At the HSE06-D3(BJ)//r²SCAN+rVV10 level, the reaction O-H* + ZrCp(NMe2)3 → O-Zr(C5H5)(NMe2)2* + HNMe2 (ZrCp(NMe2)3 = (cyclopentadienyl)tris(dimethylamido)zirconium) at a full inhibitor layer of butanethiol (bound by BuSH + OH* → C4H9S* + H2O; 3.3 per nm²) on amorphous HfO2 surface bearing 6.7 OH groups per nm² (cell footprint 1.19 nm²) (remark: not checked against measurements; a surface atom is drawn up, over an unknown barrier; one patch of a glass that a learned potential made) shows a reaction energy (from the separated reactants to the adsorbed products) of -0.15 eV and a reaction energy (from the separated reactants to the separated products) of 0.04 eV.